1. Ru(0001) with an adatom, reaction Ru* + 2 HCl(g) + CO(g) → RuCl2(CO)(g) + H2(g) at the added Ru atom (originally bonded to 3 Ru), 1.57 nm² cell: rev-vdW-DF2//r2SCAN+rVV10 (remark: not checked against measurements; another spin state is close in energy; its electronic state is in doubt) overall reaction energy per atom removed -0.24 eV
2. In2O3 bulk phase (Ia-3), etch reaction 1/2 In2O3(s) + 3 HCl(g) + pyridine(g) → InCl3(py)(g) + 1.5 H2O(g) (py = pyridine): HSE06-D3(BJ)//r2SCAN+rVV10 (remark: only r2SCAN+rVV10 has a lab check's verdict) overall reaction energy per atom removed -1.74 eV
3. δ-ZnCl2 cut to expose its (100) plane, reaction Zn* + 2 Cl* + N2H4(g) → Zn vacancy + ZnCl2(N2H4)(g) at a top Zn atom (originally bonded to 4 Cl), surface unit cell of 1.82 nm²: r2SCAN+rVV10 (remark: not checked against measurements) overall reaction energy per atom removed 1.49 eV
4. CaF2(111) surface, reaction Ca* + 2 F* + Hhfac(g) → Ca vacancy + CaF(hfac)(g) + HF(g) at a top Ca atom (originally bonded to 7 F), surface unit cell of 1.52 nm²: RPBE//r2SCAN+rVV10 (remark: r2SCAN+rVV10 missed its lab check on which materials etch) overall reaction energy per atom removed 4.06 eV
5. β-ZrF4(100) with one extra ZrF4 unit, reaction Zr* + 4 F* + 3 SiCl4(g) → ZrFCl3(g) + 3 SiFCl3(g) at the added Zr atom (originally bonded to 6 F), surface unit cell of 1.54 nm²: ωB97M-V//r2SCAN+rVV10 (remark: r2SCAN+rVV10 missed its lab check on which materials etch) overall reaction energy per atom removed 1.14 eV
6. Co(0001) with one atom added on the surface, reaction Co* + HCOOH(g) → Co(HCOO)(g) + 0.5 H2(g) at the added Co atom (originally bonded to 3 Co), surface unit cell of 1.31 nm²: RPBE//r2SCAN+rVV10 (remark: not checked against measurements) overall reaction energy per atom removed 2.49 eV
7. MgCl2(10-14) surface, reaction Mg* + 2 Cl* + 2 HBr(g) → Mg vacancy + MgBr2(g) + 2 HCl(g) at a top Mg atom (originally bonded to 5 Cl), surface unit cell of 1.56 nm²: rev-vdW-DF2//r2SCAN+rVV10 (remark: r2SCAN+rVV10 missed its lab check on which materials etch) overall reaction energy per atom removed 2.91 eV
8. non-crystalline HfO2 with 6.7 F atoms per square nanometre, reaction Hf* + 4 F* + 3 Hacac(g) → Hf vacancy + HfF(acac)3(g) + 3 HF(g) at a top Hf atom (originally bonded to 5 F and 1 O), surface unit cell of 1.19 nm²: rev-vdW-DF2//r2SCAN+rVV10 (remark: r2SCAN+rVV10 missed its lab check on which materials etch; one patch of a glass that a learned potential made; the surface is metastable, as it has a lower form) overall reaction energy per atom removed 3.42 eV
9. ZnF2(110), reaction Zn* + 2 F* + 2 CH3OH(g) → Zn vacancy + Zn(OCH3)2(g) + 2 HF(g) at a top Zn atom (originally bonded to 5 F), 1.65 nm² cell: RPBE//r2SCAN+rVV10 (remark: r2SCAN+rVV10 missed its lab check on which materials etch) overall reaction energy per atom removed 2.66 eV
10. AgCl bulk phase (Fm-3m), etch reaction AgCl(s) + NH3(g) → AgCl(NH3)(g): rev-vdW-DF2//r2SCAN+rVV10 (remark: only r2SCAN+rVV10 has a lab check's verdict) overall reaction energy per atom removed 0.65 eV
11. Al2O3 bulk phase (R-3c), etch reaction 1/2 Al2O3(s) + 3 Hacac(g) → Al(acac)3(g) + 1.5 H2O(g): rev-vdW-DF2//r2SCAN+rVV10 (remark: only r2SCAN+rVV10 has a lab check's verdict) overall reaction energy per atom removed -0.24 eV
12. fluorinated (-111)-oriented slab of monoclinic ZrO2 with 18.0 × 10¹⁴ fluorine atoms per cm², reaction Zr* + 4 F* + 2 SiH4(g) → Zr vacancy + ZrH2F2(g) + 2 SiH3F(g) at a top Zr atom (originally bonded to already come out onto the surface, 6.4 Å from its site, and has 6 F), for a reconstructed variant of the surface, lateral cell area 1.33 nm²: RPBE//r2SCAN+rVV10 (remark: r2SCAN+rVV10 missed its lab check on which materials etch; the surface has many rebuilt forms, and lower ones may exist; the surface is metastable, as it has a lower form) overall reaction energy per atom removed 3.30 eV